When Sr2Se3S3 (P1, triclinic) is calculated with PBEsol, the polycrystalline longitudinal sound velocity is 3.535 km s⁻¹, the shear sound speed (polycrystalline) is 1.748 km s⁻¹ and the Debye temperature ΘD from the average sound velocity is 198.6 K.
We ran PBEsol on In3Ga3Sb2As3P (Cm, monoclinic) and found that its polycrystalline longitudinal sound velocity is 4.188 km s⁻¹, its shear sound speed (polycrystalline) is 2.329 km s⁻¹ and its Debye temperature ΘD from the average sound velocity is 258.3 K.
When Ti6Al2O (Fm-3m, cubic) is calculated with PBEsol, the polycrystalline longitudinal sound velocity is 6.997 km s⁻¹, the shear sound speed (polycrystalline) is 3.572 km s⁻¹ and the Debye temperature ΘD from the average sound velocity is 486.7 K.
We ran PBEsol on MgSbAs (I212121, orthorhombic) and found that its polycrystalline longitudinal sound velocity is 3.347 km s⁻¹, its shear sound speed (polycrystalline) is 1.767 km s⁻¹ and its Debye temperature ΘD from the average sound velocity is 197.7 K.
We ran HSE06 on BeMg2ZnTe4 (P-42m) and found that its polycrystalline longitudinal sound velocity is 3.989 km s⁻¹, its shear sound speed (polycrystalline) is 2.112 km s⁻¹ and its Debye temperature ΘD from the average sound velocity is 227.7 K.
We ran PBEsol on Ba2Cu3AgO4 (C2/m, monoclinic) and found that its polycrystalline longitudinal sound velocity is 3.975 km s⁻¹, its shear sound speed (polycrystalline) is 1.823 km s⁻¹ and its Debye temperature ΘD from the average sound velocity is 240.1 K.
We ran PBEsol on Zn4SeS2Te (Cm) and found that its polycrystalline longitudinal sound velocity is 4.535 km s⁻¹, its shear sound speed (polycrystalline) is 2.393 km s⁻¹ and its Debye temperature ΘD from the average sound velocity is 284.0 K.
When Cd6HfO8 (Fm-3m) is calculated with MACE-MPA-0 (machine-learned potential), the polycrystalline longitudinal sound velocity is 4.700 km s⁻¹, the shear sound speed (polycrystalline) is 2.356 km s⁻¹ and the Debye temperature ΘD from the average sound velocity is 323.4 K.
We ran PBEsol on Sr2Ir2ZnCd3 (Pm, monoclinic) and found that its polycrystalline longitudinal sound velocity is 3.220 km s⁻¹, its shear sound speed (polycrystalline) is 1.627 km s⁻¹ and its Debye temperature ΘD from the average sound velocity is 188.6 K.
We ran PBEsol on Al3As2Sb (Cmc21, orthorhombic) and found that its polycrystalline longitudinal sound velocity is 5.288 km s⁻¹, its shear sound speed (polycrystalline) is 2.934 km s⁻¹ and its Debye temperature ΘD from the average sound velocity is 333.6 K.
When Cu6Ga2N (Fm-3m, cubic) is calculated with PET-OMAD-S (machine-learned potential), the polycrystalline longitudinal sound velocity is 4.591 km s⁻¹, the shear sound speed (polycrystalline) is 1.922 km s⁻¹ and the Debye temperature ΘD from the average sound velocity is 284.0 K.
When LuScS2F2 (Imma, orthorhombic) is calculated with PBEsol, the polycrystalline longitudinal sound velocity is 5.712 km s⁻¹, the shear sound speed (polycrystalline) is 3.119 km s⁻¹ and the Debye temperature ΘD from the average sound velocity is 427.7 K.
We ran PBEsol on Ca3HgF8 (Pm-3m, cubic) and found that its polycrystalline longitudinal sound velocity is 5.301 km s⁻¹, its shear sound speed (polycrystalline) is 2.658 km s⁻¹ and its Debye temperature ΘD from the average sound velocity is 372.4 K.
When NiCu3Ag (Cm, monoclinic) is calculated with PBEsol, the polycrystalline longitudinal sound velocity is 4.895 km s⁻¹, the shear sound speed (polycrystalline) is 2.279 km s⁻¹ and the Debye temperature ΘD from the average sound velocity is 332.0 K.
When GaAl2In2BAs6 (Cm) is calculated with PBEsol, the polycrystalline longitudinal sound velocity is 4.891 km s⁻¹, the shear sound speed (polycrystalline) is 2.720 km s⁻¹ and the Debye temperature ΘD from the average sound velocity is 318.8 K.
When HfFeIrIn (F-43m, cubic) is calculated with PET-OMat-S (machine-learned potential), the polycrystalline longitudinal sound velocity is 4.453 km s⁻¹, the shear sound speed (polycrystalline) is 2.396 km s⁻¹ and the Debye temperature ΘD from the average sound velocity is 314.1 K.
When LiCa2La3Co3Cu3 (C2, monoclinic) is calculated with PBEsol, the polycrystalline longitudinal sound velocity is 3.568 km s⁻¹, the shear sound speed (polycrystalline) is 1.850 km s⁻¹ and the Debye temperature ΘD from the average sound velocity is 224.7 K.
When Hf3NbRu2Zn2 (I4mm) is calculated with HSE06, the polycrystalline longitudinal sound velocity is 4.683 km s⁻¹, the shear sound speed (polycrystalline) is 2.443 km s⁻¹ and the Debye temperature ΘD from the average sound velocity is 316.4 K.
We ran HSE06 on Ti4TaWAl6 (C2/m, monoclinic) and found that its polycrystalline longitudinal sound velocity is 6.280 km s⁻¹, its shear sound speed (polycrystalline) is 3.555 km s⁻¹ and its Debye temperature ΘD from the average sound velocity is 468.6 K.
We ran PET-OMAD-S (machine-learned potential) on Ge3P4 (P-43m, cubic) and found that its polycrystalline longitudinal sound velocity is 5.350 km s⁻¹, its shear sound speed (polycrystalline) is 3.160 km s⁻¹ and its Debye temperature ΘD from the average sound velocity is 386.1 K.
When KYIn2I5Cl (P1) is calculated with PBEsol, the polycrystalline longitudinal sound velocity is 1.963 km s⁻¹, the shear sound speed (polycrystalline) is 0.821 km s⁻¹ and the Debye temperature ΘD from the average sound velocity is 79.42 K.
When LaCu4In (F-43m) is calculated with PET-OMat-S (machine-learned potential), the polycrystalline longitudinal sound velocity is 3.966 km s⁻¹, the shear sound speed (polycrystalline) is 2.048 km s⁻¹ and the Debye temperature ΘD from the average sound velocity is 265.7 K.
When CsKS (F-43m, cubic) is calculated with PET-OMat-S+D3(BJ) (machine-learned potential), the polycrystalline longitudinal sound velocity is 2.956 km s⁻¹, the shear sound speed (polycrystalline) is 1.366 km s⁻¹ and the Debye temperature ΘD from the average sound velocity is 134.9 K.
We ran HISS on Cu2InAlSeS3 (P1) and found that its polycrystalline longitudinal sound velocity is 5.099 km s⁻¹, its shear sound speed (polycrystalline) is 2.661 km s⁻¹ and its Debye temperature ΘD from the average sound velocity is 323.2 K.
We ran LDA on SrCaAgBi (F-43m, cubic) and found that its polycrystalline longitudinal sound velocity is 3.328 km s⁻¹, its shear sound speed (polycrystalline) is 1.844 km s⁻¹ and its Debye temperature ΘD from the average sound velocity is 202.3 K.
We ran r²SCAN on Pt8AgAu (P2/m, monoclinic) and found that its polycrystalline longitudinal sound velocity is 3.936 km s⁻¹, its shear sound speed (polycrystalline) is 1.639 km s⁻¹ and its Debye temperature ΘD from the average sound velocity is 220.8 K.
We ran PBEsol on Cu2ZnSnSe2S2 (Cmm2) and found that its polycrystalline longitudinal sound velocity is 4.547 km s⁻¹, its shear sound speed (polycrystalline) is 2.272 km s⁻¹ and its Debye temperature ΘD from the average sound velocity is 275.1 K.
We ran HSEsol on Al2Ga3P3Se3 (Pm) and found that its polycrystalline longitudinal sound velocity is 5.172 km s⁻¹, its shear sound speed (polycrystalline) is 2.958 km s⁻¹ and its Debye temperature ΘD from the average sound velocity is 349.7 K.
We ran LDA on GaAlB2P4 (Amm2, orthorhombic) and found that its polycrystalline longitudinal sound velocity is 8.373 km s⁻¹, its shear sound speed (polycrystalline) is 4.950 km s⁻¹ and its Debye temperature ΘD from the average sound velocity is 656.4 K.
When Hf3CN2 (Immm, orthorhombic) is calculated with PBEsol, the polycrystalline longitudinal sound velocity is 6.187 km s⁻¹, the shear sound speed (polycrystalline) is 3.708 km s⁻¹ and the Debye temperature ΘD from the average sound velocity is 538.2 K.
When Ba4Tl3InBi3As (Cm, monoclinic) is calculated with PBEsol, the polycrystalline longitudinal sound velocity is 2.636 km s⁻¹, the shear sound speed (polycrystalline) is 1.455 km s⁻¹ and the Debye temperature ΘD from the average sound velocity is 144.8 K.
When La3YC8 (Immm, orthorhombic) is calculated with HSE06, the polycrystalline longitudinal sound velocity is 5.523 km s⁻¹, the shear sound speed (polycrystalline) is 2.830 km s⁻¹ and the Debye temperature ΘD from the average sound velocity is 373.0 K.